crystal; space group; case; theory; result
Al₄Te₂SeS; P3; -; PET-MAD-S 1.6+D3(BJ) (machine-learned potential); "shear modulus (Hill average) 15.17 GPa; Young's modulus (Hill average) 37.46 GPa; highest zone-centre vibration of the computed cell 452.7 cm⁻¹; energy relative to the P3m1 order -4.186 meV/atom; Poisson's ratio (Hill average) 0.235"
In₃GaO₆; R3; (0001) in-plane biaxial strain of +1%; DFT-PBEsol; "energy relative to the unstrained cell 2.359 meV/atom; mean in-plane stress, positive in tension 3.368 GPa"
TaAl₅; P6₃22; -; WC; volume 16.1 Å³/atom
HfTi₅N₆; P2/m; (001) in-plane biaxial strain of -3.6%; DFT-PBEsol; theoretical band gap 0.00 eV